DFT results

tetragonal MnFePtNi5 in P4/mmm was studied in PBEsol, where its density of states within about 0.2 eV of the Fermi energy equals 0.793 states/eV per atom, its DOS spin polarization near E_F equals -32.49 % and its largest on-site spin moment equals 3.270 μB.
AgCu2Al in F-43m (at 6 GPa) was studied in PBE, where its density of states within about 0.2 eV of the Fermi energy equals 0.264 states/eV per atom and its avg. Fermi velocity v_F equals 12.47 10⁵ m/s.
SiTa in I-4m2 was studied in WC, where its density of states within about 0.2 eV of the Fermi energy equals 0.528 states/eV per atom and its avg. Fermi velocity v_F equals 6.319 10⁵ m/s.
Within rev-vdW-DF2, trigonal TaPt2Se6 in P-3m1 is found to have a density of states within about 0.2 eV of the Fermi energy of 0.317 states/eV per atom.